Calculated properties

Task: estimate the PBEsol result for cubic Cu4NbRu (#216) (remark: without LO-TO splitting).
Answer: highest zone-center phonon 401 cm⁻¹

Q: What does PBEsol give for trigonal CdF6SrZn (#149) (+2% biaxial strain in the (0001) plane) (remark: without LO-TO splitting)?
A: The highest zone-center phonon is 413 cm⁻¹.

Q: What does PBEsol give for ScZn2 (P-62m) (remark: without LO-TO splitting)?
A: The highest zone-center phonon is 245 cm⁻¹.

Task: estimate the rVV10 result for triclinic ordered AlTe0.75Se0.25At (#1) (at 1 GPa) (remark: without LO-TO splitting).
Answer: highest zone-center phonon 366 cm⁻¹

Q: What does HSE06 give for monoclinic CsNbRb2Se3Te (#8) (+1% uniaxial strain along [010]) (remark: without LO-TO splitting)?
A: The highest zone-center phonon is 323 cm⁻¹.

Task: estimate the PET-OMAD-S (machine-learned potential) result for orthorhombic AuNaRbSb (#40) (remark: without LO-TO splitting).
Answer: highest zone-center phonon 184 cm⁻¹

Task: estimate the PBEsol result for KGdTe2 (R-3m) (+1.6% uniaxial strain along [0001], other dimensions held) (remark: without LO-TO splitting).
Answer: highest zone-center phonon 144 cm⁻¹

Task: estimate the LDA result for monoclinic ordered Sb2Te2Se0.5S0.5 (#10) (remark: without LO-TO splitting).
Answer: highest zone-center phonon 183 cm⁻¹

Task: estimate the PBEsol result for rhombohedral Ca2NiRh3 (#166) (+2% uniaxial strain along [1-100]) (remark: without LO-TO splitting).
Answer: highest zone-center phonon 264 cm⁻¹

Task: estimate the r2SCAN result for tetragonal MgSrZn (#129) (remark: without LO-TO splitting).
Answer: highest zone-center phonon 226 cm⁻¹

Task: estimate the PBEsol result for Hf2Au2CuZnAl2 (P-4m2) (remark: without LO-TO splitting).
Answer: highest zone-center phonon 251 cm⁻¹

Q: What does PET-OMAD-S (machine-learned potential) give for monoclinic Li2NaO6V3 (#8) (remark: without LO-TO splitting)?
A: The highest zone-center phonon is 718 cm⁻¹.

Task: estimate the MACE-MPA-0+D3(BJ) (machine-learned potential) result for monoclinic S6SnTiZr (#8) (+0.8% biaxial strain in the (001) plane) (remark: without LO-TO splitting).
Answer: highest zone-center phonon 335 cm⁻¹

Q: What does PBEsol give for orthorhombic As2Nb5P4Ta (#44) (-3% biaxial strain in the (001) plane) (remark: without LO-TO splitting)?
A: The highest zone-center phonon is 403 cm⁻¹.

Q: What does HSE06 give for tetragonal BeHg2MgTe4 (#82) (remark: without LO-TO splitting)?
A: The highest zone-center phonon is 430 cm⁻¹.

Q: What does r2SCAN give for rhombohedral AsF3O4Sn3 (#146) (remark: without LO-TO splitting)?
A: The highest zone-center phonon is 848 cm⁻¹.